{"compound": "triclinic diiodine hexaoxide", "space_group": "P-1", "method": "HSE06 hybrid DFT", "calculated band gap energy Eg of the free-standing monolayer [eV]": 3.67}
{"compound": "orthorhombic germanium(II) oxide", "space_group": "Pca21", "system": "small hole polaron", "method": "r2SCAN+rVV10", "remark": "no self-trapped carrier was found", "EST [eV]": 0.00}
{"compound": "rhombohedral Sr4IrO6", "space_group": "R-3c", "method": "r2SCAN meta-GGA", "dNN(Ir–O) [Å]": 2.06, "dNN(Sr–O) [Å]": 2.46}
{"compound": "cubic Y2O3", "space_group": "Ia-3", "system": "Ge on Y's site next to Ge on Y's site", "method": "HSE06 hybrid DFT", "(2+/0) CTL above the VBM [eV]": 3.32, "(2+/0) CTL below the CBM [eV]": 2.34, "(0/2−) CTL above the VBM [eV]": 4.12, "(0/2−) CTL below the CBM [eV]": 1.54}